First-principles data

Calculations on Cu3(TeO3)2F2 (C2/m, no. 12) with r2SCAN+U+rVV10 yield a Cu-projected spin moment magnitude from a calculation with spin-orbit coupling of 0.72 μB.

With r2SCAN meta-GGA, we obtain for YScMn2Si2 (P4mm) an electric field gradient Vzz at Y of -0.70 ×10²¹ V/m², a quadrupole asymmetry parameter for yttrium of 0.00, an electric field gradient Vzz at Sc of 0.08 ×10²¹ V/m², a quadrupole asymmetry parameter for scandium of 0.00, an absolute value of eQV_zz/h at the scandium nucleus of 0.409 MHz and a Sc NQR frequency ν_NQR (highest line) of 0.088 MHz.

Calculations on Ca2RhPd3Sn4 (P-4m2, no. 115) with r2SCAN meta-GGA yield a D(EF) with spin-orbit interaction of 0.50 per eV per atom.

Calculations on TiRh7 (Fm-3m, no. 225) with r2SCAN meta-GGA yield an elastic constant C11 of 413 GPa, an elastic constant C12 of 195 GPa and an elastic constant C44 of 192 GPa.

Calculations on NbV4Ir5 (P4/mmm) with r2SCAN meta-GGA yield an electric field gradient Vzz at Nb of -2.91 ×10²¹ V/m², a quadrupole asymmetry parameter for niobium of 0.04, an absolute value of eQV_zz/h at the niobium nucleus of 22.5 MHz and a Nb NQR frequency ν_NQR (highest line) of 3.75 MHz.

With r2SCAN meta-GGA, we obtain for NiNb4C2S4 (P2/m, no. 10) an elastic constant C11 of 283 GPa, an elastic constant C12 of 72.6 GPa, an elastic constant C13 of 76.9 GPa, an elastic constant C22 of 288 GPa, an elastic constant C23 of 83.1 GPa and an elastic constant C33 of 200 GPa.

With r2SCAN meta-GGA, we obtain for AgAu5Zn8 (I-4) a small-sphere absorption in water over the 400–700 nm range of 10 μm²/μm³ and a small-sphere absorption in water over the 700–1350 nm range of 2.3 μm²/μm³.

With r2SCAN+U, we obtain for Cu2Ti3Sb(PO4)6 (R3, no. 146) a rate of change of the band gap with pressure of -7.0 meV/GPa, a computed hydrostatic deformation potential of the gap (dE_g/dlnV) of 0.82 eV, a computed rate of change of the minimum vertical gap with the natural logarithm of volume of 0.25 eV and a K of 117 GPa.

With r2SCAN+rVV10, we obtain for C6H6IKO4S (P21/c, no. 14) an energy above the convex hull of 209 meV per atom, an E_coh of 4.64 eV per atom, a crystal density of 2.34 g/cm3 and a DFT+SOC formation energy of -0.583 eV per atom.

Calculations on ScPd2Zn2 (C2/m) with r2SCAN meta-GGA yield a spectral width of the indefinite-permittivity range of 0.00 eV and an average interband dielectric loss factor ε″ over the 800–2500 nm band of 35.

Calculations on CaMgPb (Pnma, no. 62) with r2SCAN meta-GGA yield a real part of the relative permittivity at 633 nm of 19 and an ε2 at 633 nm of 31.

With r2SCAN+SOC, we obtain for Ir2FeGa (I4/mmm, no. 139) a magneto-crystalline anisotropy energy density K_MCA of 7.60 MJ/m³, an E_MCA of 2.6 meV per magnetic atom, a magnetocrystalline anisotropy field μ₀H_A of 20 T, a κ (magnetic hardness) of 3.16, a theoretical limit of the magnetic energy product (BH)_max of 190 kJ/m³ and a spin magnetization of 0.98 T.